First-principles data

[ωB97M-V/SMD//B3LYP-D4] aqueous etching of the Ge-O bond in a Ge(GeH3)2(OH)-OGeH3 cluster modelling native germanium oxide by anionic HF2⁻, associative attack at 1 molar etchant, with 3 more water molecules included explicitly (remark: this method missed its lab check; no saddle was found, so a constrained structure stands in for it; in ωB97M-V/SMD it lies below a neighboring minimum, so is no barrier from that side): ΔG of TS2 vs. separated reactants (Ge–O cleavage, 25 °C) = 29.1 kJ/mol
[r2SCAN+rVV10] (Mg, Mo)-codoped w-GaN with Mg on 25% and Mo on 8.33% of cation sites, no applied stress, one quasirandom Ga32Mg12Mo4N48 supercell, lowest-energy route found for polarity inversion of 48 f.u., path unconstrained (remark: not checked against measurements): energy barrier for polarization reversal = 89.1 meV per formula unit